{"compound": "Ca2RhH6", "space_group": "No. 225", "method": "r²SCAN", "fully quasi-harmonic mean linear thermal expansivity at T = 300 K computed with r2SCAN [10⁻⁶/K]": 19.2, "proportion of the positive part of the thermal expansion coefficient α at 300 K cancelled by phonons with Grüneisen parameter γ < 0, from the r2SCAN functional [%]": 0.0}